Calculated properties

transition state of the gas-phase ligand exchange Ir(acac)(CO)2 + SiH(CH3)3 → IrH(CO)2 + Si(CH3)3(OC(CH3)(CHC(CH3)(O))), singlet path, step 1 of 2; acac: acetylacetonate by ωB97X-D3(BJ) → magnitude of the imaginary frequency 147 cm-1, Ir-Si distance (additional bond between the two reactants) 2.76 Å, Ir-Si Mayer bond order (additional bond between the two reactants) 0.25, total Hirshfeld charge on the first reactant's atoms -0.06 e
transition state of the gas-phase reaction Hf(CH3O)3Cp + SiH(NH2)3 → HfH(CH3O)3 + Si(NH2)3(cyclo[CHCHCHCHCH]), singlet path; second reactant: a molecular model of a hydride on nitride; surface modeled: silicon nitride by ωB97X-D3(BJ) (remark: another of the model's groups binds in the highest saddle, which may lie too low) → magnitude of the imaginary frequency 54 cm-1, Hf-Si distance (additional bond between the two reactants) 2.98 Å, Hf-Si Mayer bond order (additional bond between the two reactants) 0.28, Hf-N distance (additional bond between the two reactants) 2.33 Å, Hf-N Mayer bond order (additional bond between the two reactants) 0.42, total Hirshfeld charge on the first reactant's atoms -0.04 e
transition state of the gas-phase abstraction Ru(C6H6)(chd) + OH → Ru(cyclo[CH2CHCHCHCHCH])(C6H6) + H2O, doublet path; chd: 1,3-cyclohexadiene by ωB97X-D3(BJ) → magnitude of the imaginary frequency 1632 cm-1, Ru-O distance (additional bond between the two reactants) 2.12 Å, Ru-O Mayer bond order (additional bond between the two reactants) 0.46, total Hirshfeld charge on the first reactant's atoms 0.16 e, net spin population on the first reactant's atoms 0.93
the transition state of the gas-phase reaction MoOF4 + SiH(NH2)3 → MoH(OSi(NH2)3)F4, singlet path; second reactant: a molecular model of a hydride on nitride; surface modeled: silicon nitride by ωB97X-D3(BJ) (remark: another of the model's groups binds in the highest saddle, which may lie too low) → magnitude of the imaginary frequency 239 cm-1, Mo-N distance (additional bond between the two reactants) 2.27 Å, Mo-N Mayer bond order (additional bond between the two reactants) 0.53, Mo-Si distance (additional bond between the two reactants) 2.65 Å, Mo-Si Mayer bond order (additional bond between the two reactants) 0.32, total Hirshfeld charge on the first reactant's atoms -0.33 e
transition state of the gas-phase ligand exchange MoCp(CO)2(NO) + AlH3 → MoH(CO)2(NO) + AlH2Cp, singlet path, step 1 of 2 by ωB97X-D3(BJ) → magnitude of the imaginary frequency 211 cm-1, Mo-Al distance (additional bond between the two reactants) 3.15 Å, Mo-Al Mayer bond order (additional bond between the two reactants) 0.13, total Hirshfeld charge on the first reactant's atoms 0.21 e
transition state of the gas-phase protolysis Ir(acac)(cod) + HI → Ir(cod)I + Hacac, singlet path; Hacac: acetylacetone (enol), acac: acetylacetonate, cod: 1,5-cyclooctadiene by ωB97X-D3(BJ) → magnitude of the imaginary frequency 746 cm-1, total Hirshfeld charge on the first reactant's atoms 0.26 e
transition state of the gas-phase ligand metathesis of Rh(CH2CHCH2)(CO)2 with SiH2Cl2 yielding RhCl(CO)2 and SiH2ClCH2CHCH2, singlet path, step 1 of 2 by ωB97X-D3(BJ) → magnitude of the imaginary frequency 106 cm-1, Rh-Si distance (additional bond between the two reactants) 2.60 Å, Rh-Si Mayer bond order (additional bond between the two reactants) 0.41, total Hirshfeld charge on the first reactant's atoms 0.20 e
the transition state of the gas-phase protolysis Mo(CH2CHCH2)Cp(CO)2 + N2H4 → Mo(CH2CHCH2)(NH2NH)(CO)2 + CpH, singlet path by ωB97X-D3(BJ) → magnitude of the imaginary frequency 1310 cm-1, total Hirshfeld charge on the first reactant's atoms -0.18 e
transition state of the gas-phase silylation Ir(acac)(CO)2 + SiH2Cl2 → Ir(SiHCl2)(CO)2 + Hacac, singlet path, step 1 of 2; Hacac: acetylacetone (enol), acac: acetylacetonate by ωB97X-D3(BJ) → magnitude of the imaginary frequency 148 cm-1, Ir-H distance (additional bond between the two reactants) 1.93 Å, Ir-H Mayer bond order (additional bond between the two reactants) 0.20, total Hirshfeld charge on the first reactant's atoms 0.13 e
transition state of the gas-phase reaction Ru(cyclo[CHCHCHCHN])(EtCp) + Si(OH)4 → Ru(OSi(OH)3)(EtCp) + cyclo[CHCHCHCHNH], singlet path; second reactant: a molecular model of a silanol, in a model with no Si-H; surface modeled: silica by ωB97X-D3(BJ) → magnitude of the imaginary frequency 1137 cm-1, total Hirshfeld charge on the first reactant's atoms 0.19 e
activated complex in the gas-phase conversion of Al(CH3)3 and B(OH)(OSiH3)2 into Al(OB(OSiH3)2)(CH3)2 and CH4, singlet path; second reactant: a molecular model of boron's hydroxyl; surface modeled: silica by ωB97X-D3(BJ) → magnitude of the imaginary frequency 1214 cm-1, Al-H distance (additional bond between the two reactants) 1.82 Å, Al-H Mayer bond order (additional bond between the two reactants) 0.16, total Hirshfeld charge on the first reactant's atoms -0.01 e
first-order saddle point on the gas-phase protolysis pathway from TiI4 + HCl to TiClI3 + HI, singlet path by ωB97X-D3(BJ) → magnitude of the imaginary frequency 627 cm-1, total Hirshfeld charge on the first reactant's atoms 0.01 e
transition state of the gas-phase ligand metathesis of WF6 with AlH(CH3)2 yielding WHF5 and Al(CH3)2F, singlet path, step 1 of 2 by ωB97X-D3(BJ) → magnitude of the imaginary frequency 196 cm-1, total Hirshfeld charge on the first reactant's atoms 0.16 e
transition state of the gas-phase oxidative addition Pt(acac)2 + HCl → PtH(acac)2Cl, singlet path; acac: acetylacetonate by ωB97X-D3(BJ) → magnitude of the imaginary frequency 68 cm-1, total Hirshfeld charge on the first reactant's atoms 0.72 e
oxidative addition (OA) saddle point of the gas-phase reaction Ir(CH2CHCH2)(CO)3 + SiH2Cl2 → Ir(CH2CHCH2)(SiH2Cl)Cl(CO)3, singlet path by ωB97X-D3(BJ) → magnitude of the imaginary frequency 164 cm-1, total Hirshfeld charge on the first reactant's atoms 0.07 e
transition state of the gas-phase oxidative addition Ru(cymene) + H2 → RuH2(cymene), triplet path, step 2 of 2; cymene: p-cymene by ωB97X-D3(BJ) → magnitude of the imaginary frequency 656 cm-1, total Hirshfeld charge on the first reactant's atoms 0.17 e, net spin population on the first reactant's atoms 1.90